Computed values

HSE06 predicts that a native O interstitial (O(i)) in corundum (Al2O3) (charge +1, spin 1/2, about C1 symmetry, nucleus: O with 1 O at 1.33 Å and 1 Al at 1.76 Å, part of the defect and with the most spin) has a principal ¹⁷O hyperfine value (smallest in size) of 62.4 MHz, a principal ¹⁷O hyperfine value (middle in size) of 64.5 MHz, a principal ¹⁷O hyperfine value (largest in size) of -251 MHz and a core-polarization part of the isotropic ¹⁷O hyperfine coupling of 88.0 MHz.
HSE06 gives an O–Cl defect pair (O(i)–Cl(C)) in 4H-SiC (space group P6_3mc) (4H polytype, charge 0, spin 1/2, on the quasi-cubic site of C, about Cs symmetry, nucleus: O with 3 Si at 1.68 to 1.99 Å, part of the defect, 3.91 Å from the atom with the most spin) a principal ¹⁷O hyperfine value (smallest in size) of -2.05 MHz, a principal ¹⁷O hyperfine value (middle in size) of -2.29 MHz, a principal ¹⁷O hyperfine value (largest in size) of -2.68 MHz and a core-polarization part of the isotropic ¹⁷O hyperfine coupling of 0.05 MHz.
HSE06 predicts that an O–H defect pair (O(i)–H(i)) in hexagonal La2O3 (charge 0, spin 1/2, about Cs symmetry, nucleus: O with 1 H at 1.47 Å and 4 La at 2.30 to 3.02 Å, part of the defect, 2.02 Å from the atom with the most spin) (remark: this charge is never the stable one) has a principal ¹⁷O hyperfine value (smallest in size) of -34.2 MHz, a principal ¹⁷O hyperfine value (middle in size) of -34.3 MHz, a principal ¹⁷O hyperfine value (largest in size) of -248 MHz and a core-polarization part of the isotropic ¹⁷O hyperfine coupling of 61.0 MHz.
HSE06 gives a F–C defect pair (F(i)–C(O)) in baddeleyite-type HfO2 (charge 0, spin 1/2, on the O site with 3 Hf at a mean 2.08 Å, about C1 symmetry, nucleus: O with 4 Hf at 2.10 to 2.26 Å, 2.72 Å from the atom with the most spin) (remark: a lower, rearranged state exists) a principal ¹⁷O hyperfine value (smallest in size) of -13.1 MHz, a principal ¹⁷O hyperfine value (middle in size) of -13.2 MHz, a principal ¹⁷O hyperfine value (largest in size) of -23.5 MHz and a core-polarization part of the isotropic ¹⁷O hyperfine coupling of 2.43 MHz.
HSE06 predicts that a C atom occupying an O lattice site (C(O)) in ZrHfO4 (space group Pc) (polar orthorhombic phase, Hf and Zr in alternate (001) planes, charge +3, spin 1/2, on the O site with 2 Hf and 2 Zr at a mean 2.19 Å, about C1 symmetry, nucleus: O with 2 Zr at 2.12 to 2.30 Å and 2 Hf at 2.12 to 2.33 Å, 2.76 Å from the atom with the most spin) has a principal ¹⁷O hyperfine value (smallest in size) of -7.99 MHz, a principal ¹⁷O hyperfine value (middle in size) of -8.24 MHz, a principal ¹⁷O hyperfine value (largest in size) of -21.9 MHz and a core-polarization part of the isotropic ¹⁷O hyperfine coupling of 3.32 MHz.
HSE06 gives a Se atom occupying an O lattice site (Se(O)) in ZnGaInO4 (space group P2/m) (Ga and Zn ordered in rows, charge +3, spin 1/2, on the O site with 1 Ga and 3 In at a mean 2.15 Å, about C1 symmetry, nucleus: O with 1 Se at 1.84 Å, 1 Ga at 1.93 Å and 1 Zn at 2.11 Å, 1.84 Å from the atom with the most spin) (remark: this charge is never the stable one) a principal ¹⁷O hyperfine value (smallest in size) of 3.32 MHz, a principal ¹⁷O hyperfine value (middle in size) of 6.40 MHz, a principal ¹⁷O hyperfine value (largest in size) of -18.2 MHz and a core-polarization part of the isotropic ¹⁷O hyperfine coupling of 4.66 MHz.
HSE06 predicts that a P–As defect pair (P(Si)–As(Si)) in α-quartz SiO2 (charge -1, spin 1/2, about C1 symmetry, nucleus: O with 1 P at 1.45 Å, 2.76 Å from the atom with the most spin) (remark: this charge is never the stable one) has a principal ¹⁷O hyperfine value (smallest in size) of -47.4 MHz, a principal ¹⁷O hyperfine value (middle in size) of -47.5 MHz, a principal ¹⁷O hyperfine value (largest in size) of -56.4 MHz and a core-polarization part of the isotropic ¹⁷O hyperfine coupling of 1.45 MHz.
HSE06 predicts that a H–vacancy defect pair (H(i)–V(Zn)) in wurtzite ZnO (charge +1, spin 1, about Cs symmetry, nucleus: O with 3 Zn at 2.01 to 2.02 Å, with the most spin, mean of 2 alike) has a principal ¹⁷O hyperfine value (smallest in size) of 35.6 MHz, a principal ¹⁷O hyperfine value (middle in size) of 35.9 MHz, a principal ¹⁷O hyperfine value (largest in size) of -149 MHz and a core-polarization part of the isotropic ¹⁷O hyperfine coupling of 53.3 MHz.
HSE06 predicts that a H–N defect pair (H(i)–N(O)) in cassiterite (SnO2) (charge +1, spin 1/2, about Cs symmetry, nucleus: O with 3 Sn at 2.06 to 2.07 Å, 2.93 Å from the atom with the most spin, mean of 2 alike) (remark: a lower, rearranged state exists) has a principal ¹⁷O hyperfine value (smallest in size) of 1.13 MHz, a principal ¹⁷O hyperfine value (middle in size) of 1.46 MHz, a principal ¹⁷O hyperfine value (largest in size) of -3.54 MHz and a core-polarization part of the isotropic ¹⁷O hyperfine coupling of 0.93 MHz.
HSE06 predicts that a vacancy–F defect pair (V(Ga)–F(O)) in monoclinic Ga2O3 (charge -1, spin 1/2, on the Ga site with 4 O at a mean 1.84 Å and the O site with 3 Ga at a mean 1.91 Å, about Cs symmetry, nucleus: O with 4 Ga at 1.88 to 2.10 Å, 2.73 Å from the atom with the most spin, mean of 2 alike) has a principal ¹⁷O hyperfine value (smallest in size) of 0.10 MHz, a principal ¹⁷O hyperfine value (middle in size) of 0.22 MHz, a principal ¹⁷O hyperfine value (largest in size) of -14.0 MHz and a core-polarization part of the isotropic ¹⁷O hyperfine coupling of 3.66 MHz.
HSE06 gives an O–Ti defect pair (O(i)–Ti(In)) in bixbyite In2O3 (space group Ia-3) (charge 0, spin 1/2, on the In site with 6 O at a mean 2.19 Å, about C1 symmetry, nucleus: O with 1 Ti at 1.95 Å, 1 O at 2.04 Å and 2 In at 2.12 to 2.23 Å, 2.04 Å from the atom with the most spin) (remark: this charge is never the stable one) a principal ¹⁷O hyperfine value (smallest in size) of -0.77 MHz, a principal ¹⁷O hyperfine value (middle in size) of -1.51 MHz, a principal ¹⁷O hyperfine value (largest in size) of -224 MHz and a core-polarization part of the isotropic ¹⁷O hyperfine coupling of 65.8 MHz.
HSE06 predicts that a H–C defect pair (H(i)–C(N)) in Si2N2O (space group Cmc2_1) (charge -1, spin 1/2, about C1 symmetry, nucleus: O with 2 Si at 1.60 to 1.64 Å, 2.34 Å from the atom with the most spin) (remark: this charge is never the stable one) has a principal ¹⁷O hyperfine value (smallest in size) of -33.9 MHz, a principal ¹⁷O hyperfine value (middle in size) of -34.1 MHz, a principal ¹⁷O hyperfine value (largest in size) of -57.3 MHz and a core-polarization part of the isotropic ¹⁷O hyperfine coupling of 5.61 MHz.
HSE06 predicts that a Zr vacancy (V(Zr)) in monoclinic ZrO2 (space group P2_1/c) (charge -1, spin 1/2, about C1 symmetry, nucleus: O with 3 Zr at 2.06 to 2.11 Å, 2.89 Å from the atom with the most spin) (remark: the state is in doubt) has a principal ¹⁷O hyperfine value (smallest in size) of -1.02 MHz, a principal ¹⁷O hyperfine value (middle in size) of -1.05 MHz, a principal ¹⁷O hyperfine value (largest in size) of -8.13 MHz and a core-polarization part of the isotropic ¹⁷O hyperfine coupling of 1.74 MHz.
HSE06 predicts that an Y atom occupying a Ti lattice site (Y(Ti)) in anatase TiO2 (space group I4_1/amd) (charge +1, spin 1, about D2d symmetry, nucleus: O with 3 Ti at 1.92 to 1.99 Å, 2.68 Å from the atom with the most spin, mean of 8 alike) (remark: a lower, rearranged state exists) has a principal ¹⁷O hyperfine value (smallest in size) of -1.62 MHz, a principal ¹⁷O hyperfine value (middle in size) of -1.64 MHz, a principal ¹⁷O hyperfine value (largest in size) of -11.1 MHz and a core-polarization part of the isotropic ¹⁷O hyperfine coupling of 2.58 MHz.
HSE06 predicts that a H–N defect pair (H(i)–N(O)) in HfSiO4 (space group I4_1/amd) (charge -1, spin 1/2, about C1 symmetry, nucleus: O with 1 Si at 1.60 Å and 2 Hf at 2.18 to 2.22 Å, 2.18 Å from the atom with the most spin) (remark: this charge is never the stable one) has a principal ¹⁷O hyperfine value (smallest in size) of 4.13 MHz, a principal ¹⁷O hyperfine value (middle in size) of 9.15 MHz, a principal ¹⁷O hyperfine value (largest in size) of 9.59 MHz and a core-polarization part of the isotropic ¹⁷O hyperfine coupling of 0.27 MHz.
HSE06 predicts that a Si vacancy (V(Si)) in ZrSiO4 (space group I4_1/amd) (charge -1, spin 1/2, about C1 symmetry, nucleus: O with 1 Si at 1.63 Å and 2 Zr at 2.17 to 2.23 Å, 2.67 Å from the atom with the most spin) (remark: the state is in doubt) has a principal ¹⁷O hyperfine value (smallest in size) of -3.36 MHz, a principal ¹⁷O hyperfine value (middle in size) of -3.50 MHz, a principal ¹⁷O hyperfine value (largest in size) of -13.1 MHz and a core-polarization part of the isotropic ¹⁷O hyperfine coupling of 2.33 MHz.
HSE06 predicts that a vacancy of Y in cubic Y2O3 (space group Ia-3) (charge +1, spin 1, on the Y site with 6 O at a mean 2.28 Å, about C1 symmetry, nucleus: O with 1 O at 1.32 Å and 2 Y at 2.58 to 2.62 Å, 3.84 Å from the atom with the most spin, mean of 2 alike) (remark: the state is in doubt) has a principal ¹⁷O hyperfine value (smallest in size) of 17.9 MHz, a principal ¹⁷O hyperfine value (middle in size) of 19.7 MHz, a principal ¹⁷O hyperfine value (largest in size) of -108 MHz and a core-polarization part of the isotropic ¹⁷O hyperfine coupling of 34.7 MHz.